Calculated properties

ZrPt3Se6Te2 [P3m1] | r²SCAN+D3(BJ) | formation energy from the elements -0.7 eV per atom
trigonal TiMo2S2Se4 [#156], -3% strain along [1-100], no Poisson relaxation | r²SCAN+D3(BJ) | mean nearest-neighbour distance 2.471 angstrom | d_min(S–first shell) 2.404 angstrom | distance from sulfur to the furthest atom in its first coordination sphere 2.421 angstrom
Tl2ZnF4 [I4/mmm], -1% biaxial strain in the (001) plane | PBEsol | mean atomic volume 16 Å³/atom
Au8Ba2Bi3As [Pm] | WC | density of states within about 0.4 eV of the Fermi energy 0.309 states/eV per atom
rhombohedral PtN2O2 [#166], uniaxial strain ∥ [1-100]: -2.4% | r²SCAN+D3(BJ) | unit-cell parameter a 3.094 angstrom | density 6.360 g/cm3 | mean nearest-neighbour distance 1.657 angstrom | d_min(Pt–first shell) 2.024 angstrom | distance from platinum to the furthest atom in its first coordination sphere 2.037 angstrom | mean transverse strain ε_trans 0.783 %
tetragonal Ti5MoCo4 [#123], biaxially strained by +1.5% in the (001) plane | EAM (force field) | total energy per atom referenced to zero strain 1.895 meV atom⁻¹ | average in-plane stress (σxx + σyy)/2 (tensile > 0) 1.447 GPa
orthorhombic ordered In0.5Al0.5Sb0.25As0.75 [#65] | PET-MAD-S 1.6 (machine-learned potential) | B0 71 GPa
monoclinic Mn2GeCl6 [#12], with the lattice vectors of Mn2GeBr6 | r²SCAN+rVV10 (remark: doubtful) | hole effective mass mh* harmonically averaged over directions 2.136 mₑ
orthorhombic ordered SrCaSi0.5Ge0.5 [#74], biaxially strained by -3% in the (001) plane | PBEsol | mean atomic volume 29 Å³/atom
monoclinic Cu2SiSeS2 [#9] | HSE06 | calculated minimum vertical band gap 2.046 eV | hole effective mass mh* harmonically averaged over directions 0.603 mₑ
cubic NbMnRuGa [#216], biaxially strained by -4.5% in the (001) plane | PBEsol | density of states within about 0.2 eV of the Fermi energy 0.857 states/eV per atom | average band velocity magnitude at EF 2.239 10⁵ m/s | spin polarization near the Fermi level -67.80 % | max. atomic spin moment ms 0.876 Bohr magnetons | magnetocrystalline anisotropy energy (positive for an easy axis) 0.003 meV atom⁻¹ | uniaxial magnetocrystalline anisotropy constant Ku (positive for easy axis) 0.035 MJ/m³
tetragonal ZrCd2Sb [#119] | PBEsol | elastic stiffness coefficient c13 59.37 GPa | elastic stiffness coefficient c33 154.6 GPa | elastic stiffness coefficient c44 40.94 GPa | Poisson's ratio (Voigt–Reuss–Hill average) 0.296 | vL (polycrystal) 4.179 km/s | shear sound speed (polycrystalline) 2.248 km/s